Crystal & Space group & Case & Functional & Result \\
\hline
triclinic CrVMoO7 & P-1 & (010) facet, terminated by O over CrO2, from the bulk band edges & r2SCAN+U & ionization potential (IP) 6.97 eV \\
CoPO3F·3H2O & P-1 & - & r2SCAN+U+rVV10 & volume per atom 8.7 Å³/atom \\